Computed values

orthorhombic AgIn(SeO$_{3}$)$_{2}$ [Pnma, orthorhombic] by r2SCAN meta-GGA → average electron effective mass 0.85 m₀
monoclinic TiNb$_{5}$C$_{4}$ [C2/m, monoclinic] by r2SCAN meta-GGA → electric field gradient V$_{zz}$ at Ti 0.45 ×10²¹ V/m², EFG asymmetry parameter η at the Ti site 0.52, absolute value of eQV_zz/h at the titanium nucleus 2.68 MHz, highest-frequency Ti NQR line 0.557 MHz